monoclinic ZrO2, La–H complex (La_Zr–H_i), charge -1, spin 1/2, about C1 symmetry, nucleus: Zr with 7 O at 2.09 to 2.27 Å, 3.32 Å from the atom with the most spin
functional: r2SCAN on HSE06 geometries
remark: hardly checked against measurements for such a metal; this charge is never the stable one; the orbital term is left out, and may be large; the isotropic part lacks core polarization; in a test radical the isotropic part was over 25% off the all-electron value
axial hyperfine parameter b of ⁹¹Zr (defined by A∥ = a + 2b): -5.10 MHz